First-principles data

Co8 Mo1 Ni1 Ta2 (P3m1, No. 156), neutral vacancy on the Co sublattice (next to 12 Co, 3 Mo and 1 Ta), 36-atom supercell, referenced to the pure elements by DFT-HSE06 (remark: doubtful: it includes the strain energy of another functional's geometry) → E_f 2.85 eV
Cr3Al4 (I4/mmm), (100) surface, 7.5 Å film by MVS (remark: doubtful) → WF 3.89 eV
Cu1 In1 Mg1 Ti1 (P4mm, No. 99), (110) facet, 8.5 Å slab by DFT-HSE06 → DOS near E_F (about ±0.2 eV) 0.675 states/eV per atom
Sb1 Sc1 Se2 Te1 (P1, No. 1), neutral vacancy on the Sc sublattice (next to 3 Se and 3 Te), 40-atom supercell, referenced to the pure elements by PET-MAD-S 1.6+D3(BJ) (machine-learned potential) → E_f 5.14 eV
Co2 Ge1 Ru1 Si2 (P4mm, No. 99) by DFT-PBEsol → softest optical mode frequency at q = 0 (negative if unstable) 98.76 cm^-1
Mo1 N4 Ta3 (P2/m, No. 10), (110) facet, 7.5 Å slab by HISS → WF 4.45 eV
Al2 Ca1 Se4 (I422, No. 97) by evGW0@r²SCAN → calculated minimum direct band gap 4.591 eV
Al1 B2 Mg2 Rh5 (P4/mbm, No. 127) by HSE03 → DOS near E_F (about ±0.4 eV) 0.218 states/eV per atom
triniobium octabromide, neutral vacancy on the Br sublattice (site 3 of 4) in a sheet, 33-atom supercell by DFT-HSE06 (remark: doubtful) → WF 4.70 eV
MoNiAu2 (P4mm), Ag substituting for Au (next to 8 Au and 4 Mo), 1 in 16 by DFT-r2SCAN (remark: doubtful: the cells may differ in a second way, such as a distortion that only some of them made, so their differences needn't come from the stated change) → unit-cell parameter a 2.769 angstrom, c 7.919 angstrom, average of the 12 shortest interatomic distances from the doping site 2.865 angstrom, change in cell volume per atom 0.204 %
ordered InP0.25As0.25Sb0.5 (P-4m2, No. 115), Sb-site Ge, 1 of 8 replaced by DFT-HSE06 → calculated energy gap between occupied and unoccupied states 0.000 eV
Co2NiCu (R3m), (11-20) surface, 7.4 Å film by DFT-PBEsol → net magnetization 1.00 μ_B/atom
In1 Rh1 Y1 (P-62m, No. 189), (10-10) facet, 6.4 Å slab by DFT (LDA) (remark: doubtful) → DOS near E_F (about ±0.2 eV) 0.654 states/eV per atom
Ag4 Mg5 Pd1, film, in (101) orientation,, ~13 Å slab cut parallel to {510} of the cubic parent structure, with Cu occupying the outermost Ag sites by DFT-HSE06 → calculated VBM–CBM gap 0.00 eV
Co1 Ga3 Ni2 (P4/mmm, No. 123), (101) facet, 10.7 Å slab by SevenNet-0 (machine-learned potential) → surface energy 1.40 J/m^2
C5 Nb1 Si3 W1 (P3m1, No. 156) by HSE12 → DOS near E_F (about ±0.4 eV) 0.196 states/eV per atom